crystal  system  functional  remark  areal density of Mg(film)–Si(electrode) contacts [per nm²]  shortest contact distance between film Mg and electrode Si atoms [angstrom]  average length of interfacial contacts between Mg atoms of the film and Si atoms of the electrode [angstrom]  areal density of Zn(film)–Ni(electrode) contacts [per nm²]  shortest contact distance between film Zn and electrode Ni atoms [angstrom]  average length of interfacial contacts between Zn atoms of the film and Ni atoms of the electrode [angstrom]
short-circuited NiSi2(111)/Zn0.67Mg0.33O(0001)/NiSi2(111) capacitor with a wurtzite film and Si-terminated electrodes  8 cation planes thick, ordered alloy with zigzag chains of the rarer cation, fluorite-type NiSi2 strained to fit the film, abrupt single-domain model, at the interface that the polarization points toward  r²SCAN+rVV10  not checked against measurements; the film reconstructed here  4.9  2.61  2.77  2.4  2.66  2.74